Simulation summary

Q: What does DFT-r2SCAN give for PtCo₅Pd₂ (P3m1)?
A: The magnetization M is 1.2 μ_B/atom.

Task: estimate the DFT-r2SCAN result for WVO₄ (Cmmm) (ferromagnetic (010) planes stacked antiferromagnetically).
Answer: magnetization M 0.0 μ_B/atom

Task: estimate the DFT-PBEsol result for EuSrVO₄ (I4mm) (-1% uniaxial deformation along [100]).
Answer: magnetization M 1.1 μ_B/atom

Task: estimate the PBE+U result for Gd₆WO₁₂ (R3̄).
Answer: magnetization M 0.0 μ_B/atom

Q: What does DFT-PBE give for SrFe2SnO6 (P4/mmm)?
A: The magnetization M is 0.7 μ_B/atom.

Task: estimate the DFT-PBEsol result for MnFeP₂ (Cc).
Answer: magnetization M 0.4 μ_B/atom

Task: estimate the DFT-PBE result for MnZnSb2O7 (C2).
Answer: magnetization M 0.5 μ_B/atom

Task: estimate the DFT-PBEsol result for CoAg2 (Fm-3m).
Answer: magnetization M 0.6 μ_B/atom

Task: estimate the DFT-PBEsol result for MnBi₂Se₄ (C2/m).
Answer: magnetization M 0.7 μ_B/atom

Q: What does DFT-r2SCAN give for Ba₂NiTl₂O₆ (Aea2)?
A: The magnetization M is 0.0 μ_B/atom.

Q: What does DFT-PBE give for GdYO2 (R3m) (+2% biaxial strain in the (0001) plane, other dimensions held)?
A: The magnetization M is 2.1 μ_B/atom.

Task: estimate the WC result for Heusler VCo₂Si.
Answer: magnetization M 0.7 μ_B/atom

Task: estimate the DFT-r2SCAN result for SrNi4O7 (C2/c).
Answer: magnetization M 0.0 μ_B/atom

Q: What does DFT-PBE give for La₂ZnVO₆ (P4/mmm)?
A: The magnetization M is 0.1 μ_B/atom.

Task: estimate the DFT-PBEsol result for HfVTi₂O₈ (Cmm2) (biaxial ε∥ = +1%, (100) plane).
Answer: magnetization M 0.1 μ_B/atom

Task: estimate the SCAN result for LiFeS₂O₈ (C2/m) (under an applied pressure of 4 GPa).
Answer: magnetization M 0.4 μ_B/atom